Au diffusion along the Σ11 (113)[11̄0] symmetric tilt grain boundary in fcc Ir / DFT (PBEsol) (remark: the same calculation in r2SCAN missed its lab check) / excess energy of Au on a substitutional site over the most favorable Au configuration there 0.00 eV / excess energy of the Au_Ir–V_Ir defect complex over the most favorable Au state there 1.25 eV